Li4ZrS3O [Cmc21], +1.6% uniaxial strain along [100]
functional: PBE
calculated electronic band gap: 2.6 eV